DFT results

Within DFT (r2SCAN), interstitial F in amorphous In-Ga oxide (In:Ga = 1:2) (charge -1, as a fluoride ion, with F bonded to Ga at 1.94 Å, In at 2.28 Å) (remark: a learned potential made the glass) is found to have a highest harmonic frequency from a partial Hessian of the defect atoms only of 380 cm-1 and a q_Bader of that F of -0.81 e.
H₂O on amorphous Ta₂O₅ with 4.7 OH/nm² (molecularly adsorbed at 0.79 per nm²) was studied in rev-vdW-DF2//r2SCAN+rVV10 (remark: not checked against measurements; one small patch, and a learned potential made the glass; the surface is metastable, as it has a lower form), where its adsorption energy (negative if bound) equals -0.70 eV.
the reaction Ir(hfac)(CO)2* → Ir(hfac)(CO)* + CO* on Ir(111) (hfac: hexafluoroacetylacetonate) was studied in optB88-vdW//rev-vdW-DF2 (remark: the same calculation in rev-vdW-DF2 missed its lab check), where its intrinsic activation energy of the surface step, from the adsorbed reactant equals 0.30 eV and its Ea,app (from the gas-phase reactant) equals -2.54 eV.
Within DFT (r2SCAN), substitutional indium on an titanium site in a-TiN (mean of the per-site values) (remark: not checked against measurements; a learned potential made the glass; some hops end in hardly any well; sites were chosen for an easy hop of the host's atom) is found to have a ΔE‡ for the hop into a neighboring Ti vacancy of 0.46 eV and a vacancy-mechanism activation energy referenced to Ti self-diffusion, ΔEm − Eb with Eb positive for attraction of -1.05 eV.
Within r2SCAN+rVV10//rev-vdW-DF2, an adlayer of dmap on Cu(111) (0.9 nm² cell, dmap: 1-dimethylamino-2-propoxide) (remark: not checked against measurements) is found to have a mean energy of formation per adspecies at a surface density of 1.1 nm⁻², relative to CH₄, H₂O, NH₃ and H₂ gases of 3.73 eV, a mean energy of formation per adspecies at a surface density of 2.2 nm⁻², relative to CH₄, H₂O, NH₃ and H₂ gases of 4.07 eV, a mean energy of formation per adspecies at a surface density of 3.3 nm⁻², relative to CH₄, H₂O, NH₃ and H₂ gases of 4.32 eV and a mean energy of formation per adspecies at a surface density of 4.4 nm⁻², relative to CH₄, H₂O, NH₃ and H₂ gases of 4.60 eV.
Within rev-vdW-DF2, Mo((CH3)3CN)2(HN(CH3)2)(NH2) adsorbed on Mo/N-terminated β-Mo2N(001) (remark: the program warned about an electronic state) is found to have a Bader charge on the adsorbate (net) of -0.90 e, an adsorption-induced work function shift Δφ for a surface area of 1.62 nm² per adsorbate of -1.29 eV and a wavenumber of the stiffest harmonic adsorbate mode of 3406 cm-1.
The reaction [C8H11O2Si]* + Ru(tmm)(CO)3 → [C8H11O2Si]Ru(tmm)(CO)2* + CO (Ru(tmm)(CO)3 = tricarbonyl(trimethylenemethane)ruthenium) at a full inhibitor layer of trimethoxy(phenyl)silane (bound by SiPh(OMe)3 + H* → SiC8H11O2* + CH4O; 2.1 per nm²) on a-SiO₂ with an OH site density of 4.1 sites/nm² (surface cell area 1.45 nm²) was studied in rev-vdW-DF2//r2SCAN+rVV10 (remark: not checked against measurements; one patch of a glass that a learned potential made; the slab has a lower form), where its energy of the adsorbed products relative to the separated reactants equals 1.05 eV and its reaction energy to the fully separated products, referenced to the separated reactants equals 1.15 eV.
Within DFT (r2SCAN), a V_Si defect in the near-interface region of SiO₂-on-Si₀.₇₅Ge₀.₂₅(001) with Si₀.₇₅Ge₀.₂₅ pseudomorphically strained to Si (at a depth of 0.6 Å in the Si₀.₇₅Ge₀.₂₅ from interface 2, with 2 O + 2 Si as nearest neighbors) (remark: one site in one model; shallow levels aren't counted; includes a wider rearrangement of the stack) is found to have a thermodynamically stable charge state for all Fermi levels in the Si₀.₇₅Ge₀.₂₅ gap of 0.00 e.
Within HSE06 band edges on the r2SCAN+rVV10 line-up, a shorted capacitor of tetragonal (P4mm) BaTiO3 (001) between Ni-ended NiAl(001) electrodes (17 cation planes thick, ending in BaO, CsCl-type NiAl strained to fit the film, abrupt single-domain model) (remark: this method missed its lab check) is found to have an electron Schottky barrier height with polarization pointing away from the interface of 1.06 eV, an electron barrier Φe at the interface with positive bound polarization charge of 0.83 eV, a hole Schottky barrier height with polarization pointing away from the interface of 2.27 eV and a Φp (P pointing toward the interface) of 2.50 eV.
A Zn atom (bonded to 4 O; 3.17 Å from the defect) at interstitial H (charge -1; as H on metal; nearest metals Ga at 1.7 Å, Zn at 1.8 Å, Zn at 2.7 Å, Ga at 3.0 Å and Ga at 3.1 Å) in amorphous mixed oxide of indium, gallium and zinc in the atomic proportions 2:2:1 was studied in DFT (r2SCAN) (remark: not checked against measurements; a learned potential made the glass; usually not the lowest form at this charge; without the cell's charged background, about 0.2 eV higher per unit of positive charge; with the core hole its sign may differ), where its initial-state Zn 1s binding energy relative to the average for zinc in the defect-free film equals -0.36 eV and its Zn 1s BE shift (initial state only, same atom, defective minus pristine) equals 0.10 eV.
Within B2GP-PLYP-D3(BJ)//ωB97X-D3(BJ), gaseous CHF2Cl (name: chlorodifluoromethane) is found to have an ionization energy without geometry relaxation of 12.50 eV and an adiabatic ionization potential of 11.83 eV.
the reaction 3 [Al(N(CH3)2)3]2(g) + Ru(CO)5(g) → RuAl6(s) + 9 HN(CH3)2(g) + 9 CH3NCH2(g) + 5 CO(g) was studied in r2SCAN+rVV10//rev-vdW-DF2 (remark: this method missed its lab check, putting depositions too far uphill), where its reaction energy without zero-point or thermal corrections equals 23.69 eV, its Gibbs reaction energy at 200 °C, all gases at 1 bar each equals 7.42 eV, its Gibbs reaction energy at 300 °C, all gases at 1 bar each equals 4.31 eV and its Gibbs reaction energy at 400 °C, all gases at 1 bar each equals 1.23 eV.
one Re atom on free-standing monolayer 1H-MoS2 with O in place of one S of the upper face was studied in HSE06+rVV10 on r2SCAN+rVV10 geometries (remark: the same calculation in r2SCAN+rVV10 missed its lab check), where its ΔE at the most stable site, relative to an adatom on the defect-free sheet equals -1.93 eV and its energy relative to an adatom on the pristine sheet at the transition state for passing through equals 0.83 eV.
H trapped at a vacancy of Ti in RuTi (Pm-3m) (H next to 2 Ru and 2 Ti) was studied in r2SCAN+rVV10 on rescaled r2SCAN geometries (remark: not checked against measurements; it has a very soft mode at the vacancy, so its vibrations are rough), where its H–vacancy binding energy (relative to interstitial H, positive for attraction, with r2SCAN ZPE correction) equals 1.04 eV.
Within DFT (r2SCAN), an O atom (bonded to 1 In and 2 Ga; 3.05 Å from the defect) at interstitial H (charge -1; as H on metal; nearest metals Ga at 1.6 Å, Zn at 1.7 Å, Ga at 3.1 Å, Ga at 3.1 Å and Ga at 3.1 Å) in amorphous InGaZnO4 of low density (5.53 g/cm³) (remark: such values missed their lab check; a learned potential made the glass; usually not the lowest form at this charge) is found to have a ¹⁷O quadrupolar coupling constant C_Q of 5.60 MHz and a quadrupole asymmetry parameter η of 0.68.
Within r2SCAN-D4//ωB97X-D3(BJ), the gas-phase dissociative electron attachment e⁻ + WCl5(PMe3) → WCl4(PMe3) + Cl⁻ (remark: not checked against measurements) is found to have a 0 K thermochemical limit for the reaction of -0.71 eV.
Within B2GP-PLYP-D3(BJ)//ωB97X-D3(BJ), gaseous ZrOI2 (name: diiodooxozirconium) (remark: not checked against measurements) is found to have an ionization energy without geometry relaxation of 9.78 eV, an adiabatic ionization potential of 9.11 eV and an adiabatic electron affinity (AEA) of 2.22 eV.
Within LDA on r2SCAN+rVV10 geometries, a suspended 6-cation-layer-thick TiO₂ membrane cut parallel to the (112) plane of anatase (I41/amd) (after adsorption of 1 H₂O per 29 Å² on each of the two surfaces) (remark: not checked against measurements; sensitive to the arrangement of H) is found to have a vacuum-level difference ΔE_vac between the two sides (absolute value) of 0.00 eV.
Within rev-vdW-DF2, the reaction MoO(PhMe)* → Mo(PhMe)* + O* on Mo(110) (remark: this method missed its lab check; the saddle has no imaginary mode on a rigid slab) is found to have an intrinsic activation energy of the surface step, from the adsorbed reactant of 0.78 eV.
a Cu adatom on bare RuAl(110) was studied in transition-state theory on RPBE with rev-vdW-DF2's prefactor (remark: the same calculation in r2SCAN+rVV10 missed its lab check on barriers), where its k_hop per path along the easiest direction (T = 25 °C) equals 3.1e+06 s⁻¹, its k_hop per path along the easiest direction (T = 100 °C) equals 3.8e+07 s⁻¹, its k_hop per path along the easiest direction (T = 250 °C) equals 6.7e+08 s⁻¹ and its k_hop per path along the easiest direction (T = 400 °C) equals 3.3e+09 s⁻¹.
Within DFT (r2SCAN), Ta on Ge's site in diamond-cubic Ge (Fd-3m) (net spin 1 μB at charge 0 and 2 μB at charge -1) (remark: such barriers missed their lab check, and real ones can be far lower) is found to have a classical thermal barrier for electron capture from the 1D configuration-coordinate model, starting charge state 0 of 0.71 eV, a Marcus barrier for conduction-band electron capture by the 0 charge state of 0.69 eV and a nonradiative hole capture barrier in the Marcus approximation, charge state -1 before capture of 0.11 eV.
Within rev-vdW-DF2, the reaction Ta(CH3)2Cl* → Ta(CH3)2* + Cl* on N-terminated ε-TaN(10-11) (remark: this method puts whole depositions too far uphill) is found to have an energy change of the surface reaction, each species adsorbed on its own of -0.36 eV.
Within optB88-vdW//rev-vdW-DF2, the surface reaction NbCl* + H* → Nb* + HCl* on the Si-terminated NbSi₂(101̄2) surface (remark: this method puts whole depositions too far uphill; the surface itself rearranges) is found to have an energy change of the surface reaction, each species adsorbed on its own of 2.44 eV.
Sr/Hf co-substituted wurtzite GaN with cation-site fractions of 4.17% Sr and 4.17% Hf (no applied stress, one SQS realization with cell contents Ga₄₄Sr₂Hf₂N₄₈) was studied in DFT (LDA) (remark: the same calculation in HSE06 missed its lab check), where its calculated band gap (counting any defect levels) equals 1.72 eV.